DFT results

stannite CZSiS (space group I-42m), holes by r²SCAN + spin-orbit coupling => Seebeck coefficient S at T = 600 K and doping concentration 1e+18 cm⁻³ 702 uV/K, Seebeck coefficient S at T = 600 K and doping concentration 1e+19 cm⁻³ 504 uV/K, Seebeck coefficient S at T = 600 K and doping concentration 1e+20 cm⁻³ 313 uV/K, Seebeck coefficient S at T = 600 K and doping concentration 1e+21 cm⁻³ 160 uV/K